Computed values

compound  symmetry  functional  result
MnFeCoAl  F-43m, no. 216  r2SCAN meta-GGA  elastic tensor component C11 227 GPa; elastic tensor component C12 78.6 GPa; elastic tensor component C44 145 GPa
IrCl4F6  P21/c  r2SCAN+rVV10  elastic tensor component C46 0.0 GPa
Pd5Ag2Sb  I4/mmm  r2SCAN meta-GGA  elastic tensor component C11 190 GPa; elastic tensor component C12 116 GPa; elastic tensor component C13 138 GPa; elastic tensor component C33 176 GPa; elastic tensor component C44 65.1 GPa; elastic tensor component C66 39.8 GPa
Rb8Ga5H15  Fd-3  r2SCAN meta-GGA  elastic tensor component C11 23.4 GPa; elastic tensor component C12 7.7 GPa; elastic tensor component C44 10.1 GPa